formula, method, result
Na (100) (Im-3m) on a GaP (110) (F-43m) substrate, r2SCAN+rVV10, minimum interfacial distance 2.66 angstrom; interface dipole potential -2.36 eV
Ag (111) (Fm-3m) on a NaO (10-10) (P-62m) substrate, r2SCAN+rVV10, minimum interfacial distance 2.42 angstrom; interface dipole potential 1.94 eV
Pm-3m LaZn(100) on R-3m BaTiF6(10-10), r2SCAN+rVV10, minimum interfacial distance 2.39 angstrom; interface dipole potential -1.37 eV
Pmmn Cu3Ge(100) on P-4m2 AlInP2(100) [zincblende (110)], r2SCAN+rVV10, minimum interfacial distance 2.33 angstrom; interface dipole potential 0.257 eV
Ag (100) (Fm-3m) on a Li3NbO4 (100) (I-43m) substrate, r2SCAN+rVV10, minimum interfacial distance 2.52 angstrom; interface dipole potential 1.18 eV
RuO2 (110) (P42/mnm) on a Rb2PtS2 (011) (Immm) substrate, r2SCAN+rVV10, minimum interfacial distance 2.56 angstrom; interface dipole potential 2.79 eV
"TiN (100) (Fm-3m) on a TiPtSn (100) (F-43m) substrate, lattice match 2", r2SCAN+rVV10, minimum interfacial distance 2.02 angstrom; interface dipole potential -1.44 eV
SiC2N4 (100) (Pn-3m) on a CrSi2 (10-10) (P6222) substrate, r2SCAN+rVV10, minimum interfacial distance 1.83 angstrom
Pt (111) (Fm-3m) on a CaUO4 (01-12) (R-3m) substrate, r2SCAN+rVV10, minimum interfacial distance 2.05 angstrom; interface dipole potential 1.20 eV
Na (110) (Im-3m) on a ScPdSb (110) (F-43m) substrate, r2SCAN+rVV10, minimum interfacial distance 2.86 angstrom; interface dipole potential -1.16 eV
"MoC (11-20) (P-6m2) on a HfZrO4 (101) (P-1) [baddeleyite (-101)] substrate, lattice match 2", r2SCAN+rVV10, minimum interfacial distance 1.96 angstrom; interface dipole potential -0.0107 eV
BaTiO3 (100) (Amm2) on a Cu3TaS4 (100) (P-43m) substrate, r2SCAN+rVV10, minimum interfacial distance 1.86 angstrom
"ScSi (010) (Cmcm) on a TeO2 (100) (P41212) substrate, lattice match 2", r2SCAN+rVV10, minimum interfacial distance 1.86 angstrom; interface dipole potential -1.10 eV
SnSe (100) (Pnma) on a SiO2 (10-10) (P3221) substrate, r2SCAN+rVV10, minimum interfacial distance 2.05 angstrom
Au (111) (Fm-3m) on a SrZnF4 (101) (I41/a) substrate, r2SCAN+rVV10, minimum interfacial distance 2.43 angstrom; interface dipole potential -0.623 eV
"CsH (100) (Fm-3m) on a Si (100) (Fd-3m) substrate, lattice match 2", r2SCAN+rVV10, minimum interfacial distance 3.49 angstrom; interface dipole potential -1.63 eV
Im-3m Na(110) on Pmc21 AlGaN2(100) [wurtzite (11-20)], r2SCAN+rVV10, minimum interfacial distance 2.30 angstrom; interface dipole potential -1.18 eV
Fm-3m ZrN(100) on Fm-3m SrO(100), r2SCAN+rVV10, minimum interfacial distance 2.12 angstrom; interface dipole potential 1.51 eV
AlTi4N3 (0001) (P63/mmc) on a Sb2Se3 (101) (Pnma) substrate, r2SCAN+rVV10, minimum interfacial distance 2.41 angstrom; interface dipole potential -0.498 eV
NbN (100) (Fm-3m) on a Ca2PI (10-14) (R-3m) substrate, r2SCAN+rVV10, minimum interfacial distance 2.47 angstrom; interface dipole potential 0.361 eV
"Al (110) (Fm-3m) on a CaIn2P2 (0001) (P63/mmc) substrate, lattice match 2", r2SCAN+rVV10, minimum interfacial distance 2.71 angstrom; interface dipole potential -0.227 eV
MoSi2 (001) (I4/mmm) on a Ba5Sb4 (001) (Cmce) substrate, r2SCAN+rVV10, minimum interfacial distance 2.72 angstrom; interface dipole potential 2.37 eV
Ti4O5 (100) (I4/m) on a ZnSe (111)A (F-43m) substrate, r2SCAN+rVV10, minimum interfacial distance 2.37 angstrom; interface dipole potential -0.803 eV
P42/mnm CrO2(100) on Fm-3m CaSe(100), r2SCAN+rVV10, minimum interfacial distance 2.28 angstrom; interface dipole potential 1.59 eV